With MACE-MPA-0 (machine-learned potential), we obtain for the (010) surface of PtPdSi2 [Pmc21] (6.0 Å film) a surface energy of 1.7 J/m2.

With DFT (PBE), we obtain for the (100) surface of Sr2ZrTiO6 [I4/m] (thickness t = 11.4 Å) a surface energy of 0.9 J/m2.

Calculations on the (11-20) surface of Pb5S4Se [R-3m] (thickness t = 8.4 Å) with DFT (PBE) (remark: doubtful: it includes the strain energy of another functional's geometry) yield a surface energy of 0.2 J/m2.

With MEAM (force field), we obtain for the (11-20) surface of CoPd [R-3m] (thickness t = 9.2 Å) a surface energy of 2.0 J/m2.

With DFT (PBE), we obtain for the (010) surface of WVO4 [Cmmm] (thickness t = 3.4 Å) a surface energy of 0.8 J/m2.

With WC, we obtain for the (100) surface of NbW [Cmmm] (thickness t = 9.6 Å) a surface energy of 3.8 J/m2.

Calculations on the (001) surface of Nb2VCN2 [I4/mmm] (20.0 Å film) with PW91 (remark: doubtful: it includes the strain energy of another functional's geometry) yield a surface energy of 0.5 J/m2.

Calculations on the (11-20) surface of ZrTiN2 [P-6m2] (thickness t = 9.2 Å) with PET-OMat-S (machine-learned potential) yield a surface energy of 2.1 J/m2.